TaSbO5 (space group I4mm) | PBEsol | enthalpy of formation: -1.90 eV/atom
Ga3AlP3Sb (space group Pmm2) | LDA | enthalpy of formation: -0.31 eV/atom